A gold atom occupying a copper lattice site (AuCu) (site 4 of 4) in tetragonal Cu9NiPt2 (space group No. 123) (x_Au = 5.56%) was studied in PBEsol, where its lattice constant a equals 3.672 Å, its lattice constant c equals 10.84 Å, its mean distance from the doped site to its 12 nearest neighbours equals 2.583 Å and its change in volume per atom equals 2.032 %.

Within LDA, a chlorine atom occupying a selenium lattice site (ClSe) (site 1 of 3) in trigonal Sb2TeSe (space group No. 156) (1/12 substitution) (remark: doubtful: it includes the strain energy of another functional's geometry) is found to have a substitution energy of -0.03 eV.